Simulation summary

DD-PBE0 on HSE06 geometries gives the (Mg_Al + Li_Al) complex in w-AlN (charge 0, spin 3/2, about Cs symmetry, nucleus: N with 2 Al at 1.86 Å, 1 Li at 1.97 Å and 1 Mg at 2.08 Å, with the most spin) a ¹⁴N Fermi contact hyperfine constant of 6.01 MHz, a ¹⁴N dipolar HFCC A_dip (A∥ = A_iso + 2A_dip) of 11.3 MHz, a CQ(¹⁴N) of 5.73 MHz and an atomic spin population (Voronoi partitioning) of 0.752 electrons.